First-principles data

Fr2MnI6 (francium manganese iodide) in Fm-3m, No. 225
functional: r2SCAN+U+rVV10
DOS at E_F with SOC: 0.67 per eV per atom

Hf-Mn-Ga-Sn compound HfMn6GaSn5 in P-6m2, No. 187
functional: r²SCAN
DOS at E_F with SOC: 0.59 per eV per atom

V-Ni-Rh-Pt compound VNiRhPt in I-4m2, No. 119
functional: r²SCAN
DOS at E_F with SOC: 0.81 per eV per atom
SOC-corrected cohesive energy: 5.33 eV atom⁻¹

WFeB (tungsten iron boride) in Pnma, No. 62
functional: r²SCAN
DOS at E_F with SOC: 0.53 per eV per atom
SOC-corrected cohesive energy: 6.42 eV atom⁻¹

W3NbTe6Se2 in Pmm2, No. 25
functional: r2SCAN+rVV10
DOS at E_F with SOC: 0.28 per eV per atom

Ni-Pd-Pt compound Ni2PdPt in Pmmm, No. 47
functional: r²SCAN
DOS at E_F with SOC: 1.21 per eV per atom

Mg-Sn-Bi compound Mg6Sn3Bi in Cmc2_1, No. 36
functional: r²SCAN
DOS at E_F with SOC: 0.29 per eV per atom

Ni-Pt compound NiPt5 in C2/m, No. 12
functional: r²SCAN
DOS at E_F with SOC: 1.15 per eV per atom
SOC-corrected cohesive energy: 5.09 eV atom⁻¹

Y-Pd-Au compound Y2PdAu in P2_1/m, No. 11
functional: r²SCAN
DOS at E_F with SOC: 0.54 per eV per atom

Gd3Os2O10 (gadolinium osmium oxide) in P-1, No. 2
functional: r²SCAN
DOS at E_F with SOC: 0.21 per eV per atom

Sc-Pt-Ga compound Sc4PtGa3 in Pmm2, No. 25
functional: r²SCAN
DOS at E_F with SOC: 0.57 per eV per atom

SrFe4Cm3O12 in Pm, No. 6
functional: r2SCAN+U
DOS at E_F with SOC: 0.33 per eV per atom